TiMoRu$_{2}$As$_{2}$ (P$\bar{4}$m2); HSE06; calculated min. direct gap: 1.55 eV
KNaCeTeO$_{6}$ (R3); HSE06; calculated min. direct gap: 3.97 eV
MgGeI$_{4}$ (P2/m); HSE06; calculated min. direct gap: 3.21 eV
NaInSnTe$_{4}$ (I$\bar{4}$); PBEsol; calculated min. direct gap: 1.20 eV
CaGa$_{2}$AsH$_{2}$ (P1); r2SCAN; calculated min. direct gap: 1.26 eV
RbCrSe$_{2}$ (R$\bar{3}$m); HSE06; calculated min. direct gap: 2.13 eV
Ag$_{2}$Te (Cmcm), non-spin-polarized; HSE06; calculated min. direct gap: 1.21 eV; volumetric mass density: 6.70 g/cc; vs measured: Ag2Te (hessite, P21/c): density 8.4 g/cm³
KIO$_{3}$ (Pna2$_{1}$); r2SCAN; calculated min. direct gap: 3.42 eV; vs measured: KIO3 (P1): optical gap 4.02 eV (single crystal, 298 K, optical absorption edge)
PbLu2F8 (C2/m); HSE06; calculated min. direct gap: 7.47 eV
Sr$_{3}$SnTe$_{4}$ (Pm$\bar{3}$m); HSE06; calculated min. direct gap: 1.01 eV; calculated E$_{g}$ (with SOC): 0.67 eV
CaAuCl$_{3}$ (P2/m); HSE06; calculated min. direct gap: 5.27 eV; calculated E$_{g}$ (with SOC): 4.56 eV
BaYAgS$_{3}$ (Cmcm); r2SCAN; calculated min. direct gap: 2.24 eV